[DFT-r2SCAN] CeRuSn (space group C2/m): ε′(633 nm) = 8.1, absorptive part ε2 of the complex permittivity for 633 nm light = 20
[DFT-r2SCAN] CaLaRh2Ga4 (space group Amm2): ε′(633 nm) = -2.2, absorptive part ε2 of the complex permittivity for 633 nm light = 14